Calculated properties

Within DFT (r2SCAN), Zn at the Σ5 (310)[001] symmetric tilt grain boundary of Al (fcc) (sitting substitutionally on Al positions, solute excess counted as 3.96 solute atoms per nm²) is found to have a minimum Zn-Al distance of 2.50 Å and an additional expansion perpendicular to the boundary plane vs. the clean boundary of -0.09 Å.